Calculated properties

At the MACE-MPA-0 (machine-learned potential) level, BaCaZrTiO$_{6}$ (F$\bar{4}$3m) shows a lowest optical phonon at the zone centre (negative if imaginary) of -160.2 cm⁻¹. At the DFT (PBEsol) level, Sr$_{2}$BiNbO$_{6}$ (Pmm2) shows an electron effective mass of 1.79 electron masses.